DFT results

Zr₄InGeN₂ (112̄0) [P6̄m2], d_slab = 4.9 Å
functional: MACE-MPA-0 (machine-learned potential)
surface energy per unit area: 1.56 J/m2

HfO2 [Pca21], (110) surface, 3.6 Å film
functional: DFT-LDA
remark: doubtful: it includes the strain energy of another functional's geometry
surface energy per unit area: 1.52 J/m2

CeCu₂Si₂ (100) [I4/mmm], d_slab = 8.1 Å
functional: GGA-PBEsol
surface energy per unit area: 1.86 J/m2

Hf₃Ir₃GaGe₂ (101̄0) [P6̄2m], d_slab = 16.9 Å
functional: PET-OMAD-S (machine-learned potential)
surface energy per unit area: 2.41 J/m2

Zr2FeSi2 [P4/mbm], (100) surface, 9.2 Å film
functional: optB88-vdW
remark: doubtful: it includes the strain energy of another functional's geometry
surface energy per unit area: 2.17 J/m2

V₇W₆ (101̄1) [R3̄m], d_slab = 12.6 Å
functional: r²SCAN
surface energy per unit area: 3.19 J/m2

Rb2NbCl6 [Fm-3m], (111) surface, 23.0 Å film
functional: rMS-RPBEl
remark: doubtful: it includes the strain energy of another functional's geometry
surface energy per unit area: 0.00 J/m2

LiAlTe2 [I-42d], (110) surface, 20.2 Å film
functional: HSE
surface energy per unit area: 0.37 J/m2

Cu₃GeO₄ (010) [Pmn2₁], d_slab = 10.9 Å
functional: MACE-MPA-0 (machine-learned potential)
surface energy per unit area: 0.28 J/m2

Tl₃AsSe₃ (112̄0) [R3m], d_slab = 9.8 Å
functional: MACE-MPA-0 (machine-learned potential)
surface energy per unit area: 0.19 J/m2

chalcopyrite CuGaSe₂ (110) [I4̄2d], d_slab = 4.0 Å
functional: DFT-LDA
remark: doubtful: it includes the strain energy of another functional's geometry
surface energy per unit area: 0.57 J/m2

RuAgCu₂ (112̄0) [P3m1], d_slab = 6.6 Å
functional: BEEF-vdW
remark: doubtful: it includes the strain energy of another functional's geometry
surface energy per unit area: 1.31 J/m2

PdAu3Sn6 [P3m1], (11-20) surface, 9.0 Å film
functional: HSE
remark: doubtful: it includes the strain energy of another functional's geometry
surface energy per unit area: 0.56 J/m2

PdAuAg₄ (010) [C2/m], d_slab = 4.1 Å
functional: DFT-LDA
remark: doubtful: it includes the strain energy of another functional's geometry
surface energy per unit area: 1.60 J/m2

Nb₄AlC₂As (112̄0) [P6̄m2], d_slab = 6.4 Å
functional: SevenNet-0 (machine-learned potential)
surface energy per unit area: 2.04 J/m2

K5H3F2 [C2/m], (010) surface, 7.7 Å film
functional: MS1
remark: doubtful: it includes the strain energy of another functional's geometry
surface energy per unit area: 0.35 J/m2

TiTaIr₂ (110) [P4/mmm], d_slab = 6.1 Å
functional: HSE
remark: doubtful: it includes the strain energy of another functional's geometry
surface energy per unit area: 2.90 J/m2

Tl₂MnSnCl₆ (101̄0) [R3̄], d_slab = 8.6 Å
functional: SevenNet-0 (machine-learned potential)
remark: not the ground state
surface energy per unit area: 0.06 J/m2

Ba2Pt2Al [R-3m], (10-10) surface, 6.3 Å film
functional: r²SCAN
remark: doubtful: it includes the strain energy of another functional's geometry
surface energy per unit area: 0.76 J/m2

Ca2PtO4 [Pbam], (100) surface, 8.6 Å film
functional: vdW-DF-C09
remark: doubtful: it includes the strain energy of another functional's geometry
surface energy per unit area: 2.28 J/m2

Na₂HOBr (010) [P2₁/m], d_slab = 5.6 Å
functional: r²SCAN
surface energy per unit area: 0.40 J/m2

ordered Mg₀.₅Zn₀.₅O (100) [Pmma], d_slab = 6.4 Å
functional: rigid-ion Morse (force field)
surface energy per unit area: 1.06 J/m2

Ti₄C (101̄1) [R3̄m], d_slab = 10.3 Å
functional: GGA-PBEsol
surface energy per unit area: 2.27 J/m2

ordered CoGa₀.₈Al₀.₂ (101) [P4/mmm], d_slab = 8.3 Å
functional: GGA-PBEsol
surface energy per unit area: 2.61 J/m2

In₂BiTe (110) [Cmcm], d_slab = 9.1 Å
functional: HSE
remark: doubtful: it includes the strain energy of another functional's geometry
surface energy per unit area: 0.21 J/m2

MgNiIn (100) [Pnma], d_slab = 17.0 Å
functional: DFT-LDA
remark: doubtful: it includes the strain energy of another functional's geometry
surface energy per unit area: 1.40 J/m2

La₃Bi₂S (112̄0) [P3̄m1], d_slab = 6.7 Å
functional: r²SCAN
surface energy per unit area: 0.92 J/m2

ordered In₀.₅Ga₀.₅AlO₃ (001) [C2/c], d_slab = 10.4 Å
functional: r2SCAN+D3(BJ)-ATM
surface energy per unit area: 1.27 J/m2

Fe₂Co₂Ni (100) [I4mm], d_slab = 3.7 Å
functional: r²SCAN
surface energy per unit area: 2.46 J/m2

YZnGa₃ (100) [I4mm], d_slab = 12.5 Å
functional: GGA-PBEsol
surface energy per unit area: 0.87 J/m2

Ta₂WSi₂ (100) [P4/mbm], d_slab = 13.1 Å
functional: HSE
remark: doubtful: it includes the strain energy of another functional's geometry
surface energy per unit area: 2.54 J/m2

Cs₂TaBr₆ (110) [Fm3̄m], d_slab = 15.1 Å
functional: GGA-PBEsol
surface energy per unit area: 0.10 J/m2